Computed values

[r2SCAN on HSE06 geometries] alpha-aluminum(III) oxide, complex formed by C at the O position and Ga at the Al position (CO–GaAl), charge -1, spin 1/2, about C1 symmetry, nucleus: O with 4 Al at 1.86 to 1.96 Å, 2.7 Å from the atom with the most spin, mean of 2 alike: nuclear quadrupole coupling constant of ¹⁷O = 2.23 MHz, N↑ − N↓ in the atom's Voronoi cell = 0.042 electrons
[r2SCAN on HSE06 geometries] hafnium(IV) oxide (Pca21, No. 29), complex formed by C at the O position and Ti at the Hf position (CO–TiHf), charge -1, spin 1/2, on the O site with 3 Hf at a mean 2.10 Å, about C1 symmetry, nucleus: O with 3 Hf at 2.08 to 2.18 Å and 1 Ti at 2.38 Å, 2.79 Å from the atom with the most spin (remark: this charge is never the stable one; the electron may be partly the host's own): nuclear quadrupole coupling constant of ¹⁷O = -1.50 MHz, N↑ − N↓ in the atom's Voronoi cell = 0.033 electrons
[r2SCAN on HSE06 geometries] monoclinic zirconium(IV) oxide (P21/c, No. 14), complex formed by Sc at the Zr position and an O vacancy defect (ScZr–VO), charge 0, spin 1/2, on the O site with 3 Zr at a mean 2.09 Å, about C1 symmetry, nucleus: O with 4 Zr at 2.16 to 2.28 Å, 2.21 Å from the atom with the most spin: nuclear quadrupole coupling constant of ¹⁷O = -0.55 MHz, N↑ − N↓ in the atom's Voronoi cell = 0.009 electrons